First-principles data

* orthorhombic In₂Al₂GaP₃S₃ in Pmm2: GGA-PBEsol formation energy -0.54 eV per atom
* tetragonal Ti-Fe-In compound Ti₂FeIn(110) slab in P4/mmm, thickness t = 4.1 Å: LDA calculated band gap 0.00 eV
* trigonal Co-Ni-Ga compound CoNi₂Ga₆(101̄0) slab in P3̄m1, thickness t = 10.4 Å: r²SCAN mean distance to the nearest neighbour 2.379 Å, distance between the film's outermost nuclei 9.114 Å, shortest distance between two atoms 2.326 Å
* Ir6Al2B in Fm-3m, (111) surface, 4.5 Å film: vdW-DF-cx (remark: doubtful: it includes the strain energy of another functional's geometry) surface energy 2.95 J/m²